Within r2SCAN, Rb3KBr4 [Pm-3m] is found to have a D_calc of 3.17 g/cc, an energy relative to the most stable decomposition products of 6 meV/atom and a crystal binding energy relative to isolated atoms of 3.03 eV per atom.

Na3AgO2 [R-3c] was studied in r2SCAN+rVV10, where its theoretical minimum direct energy gap equals 2.71 eV.

RbTl2TaS4 [I-42m] was studied in HSE06, where its theoretical minimum direct energy gap equals 3.60 eV.

trirutile-type Li2TiF6 was studied in r2SCAN, where its G equals 33.2 GPa and its elastic modulus equals 83 GPa.

Ni2Pd5Pt5Si6 [Amm2] was studied in PBE, where its incompressibility equals 191 GPa.

barite-type RbClO4 was studied in r2SCAN, where its ε∞ (r2SCAN) equals 2.17.

Within r2SCAN, Na5Pd3Pb4 [P-62m] is found to have a volume of 24.7 Å^3/atom.

Within HSE06, Zn2BeMnTe4 [I-42m] is found to have a redshift of the HSE06 gap Eg upon FM alignment of the moments of 0.50 eV and a HSE06 electronic gap with all magnetic moments aligned parallel of 1.96 eV.

Within PBE, CrSeCl [P213] is found to have a D_calc of 4.71 g/cc, an energy relative to the most stable decomposition products of 308 meV/atom, a crystal binding energy relative to isolated atoms of 3.23 eV per atom and a DOS at the Fermi level of 0.59 per eV per atom.

Within r2SCAN, KNpO3 [Pm-3m] is found to have an enthalpy of formation of -2.97 eV per atom.

LiFeO2 [C2/c] was studied in r2SCAN+U, where its maximum on-site magnetic moment equals 3.97 μ_B, its saturation magnetization equals 0.00 T and its ferromagnetic stabilization energy relative to the lowest competing magnetic order equals -78 meV per magnetic atom. In the lab, LiFeO2 (tetragonal, I41/amd) shows an ordered moment of 4.5 μB (for Fe, 77 K).

Within GW (G₀W₀@r2SCAN), SnBrF [P4/nmm] is found to have a theoretical bandgap energy of 3.39 eV.

Within PBE, chalcopyrite TlCuS2 [I-42d] is found to have a net magnetic moment μ of 0.00 μ_B/atom.

Within r2SCAN, Ni2IrSi [Imma] is found to have a D_calc of 12.03 g/cc, a crystal binding energy relative to isolated atoms of 5.69 eV per atom and a DOS at the Fermi level of 0.538 per eV per atom.

Within r2SCAN+rVV10, Li2SeCl6 [P4_2/mnm] is found to have a net magnetic moment μ of 0.00 μ_B/atom.

Li2CaThSe4 [Pm] was studied in r2SCAN, where its D_calc equals 4.63 g/cc, its energy relative to the most stable decomposition products equals 28 meV/atom and its crystal binding energy relative to isolated atoms equals 4.51 eV per atom.

Within HSE06, Rb3Lu(PO4)2 [P-3m1] is found to have a net magnetic moment μ of 0.00 μ_B/atom.

V2MoO8 [P1] (no spin) was studied in r2SCAN+rVV10, where its enthalpy of formation equals -2.30 eV per atom.

MgSbO3(OH) [Pm] was studied in r2SCAN, where its net magnetic moment μ equals 0.00 μ_B/atom.

Within HSE06, KNaTiO3 [C2/c] is found to have a theoretical bandgap energy of 5.44 eV.

Within r2SCAN, FePt5Si [P4/mmm] is found to have a net magnetic moment μ of 0.00 μ_B/atom.

Li3Mn2ZnAs3 [P3m1] was studied in HSE06, where its theoretical bandgap energy equals 1.59 eV.

Sc3Pd4Ge4 [Immm] was studied in r2SCAN, where its volume equals 17.1 Å^3/atom.

Within PBE, NpRh2Al2 [I4/mmm] is found to have a theoretical bandgap energy of 0.00 eV.